formula  method  remark  log10 of the forward rate constant in s⁻¹ (200 °C)  log10 of the forward rate constant in s⁻¹ (300 °C)  log10 of the forward rate constant in s⁻¹ (400 °C)  log10 of the backward rate constant in s⁻¹ (300 °C, per site at unit coverages)
the reaction CH2CH2OH* → CH2CHOH* + H* on Mo(110)  harmonic transition-state theory on rev-vdW-DF2  this method missed its lab check on barriers  11.0  11.3  11.6  5.8